Simulation summary

Crystal  Space group  Functional  Ratio of coherences' conductivity κC to total lattice thermal conductivity at room temperature (Boltzmann equation, HSE06) [%]  Average fractional linewidth Γ/ω at room temperature from the HSE06 phonon BTE [%]
Gd₃InO₆  R-3  Boltzmann equation in the hybrid HSE06  4.73  1.86
Ho₂CuS  Cmcm  Boltzmann equation in the hybrid HSE06  1.33  0.90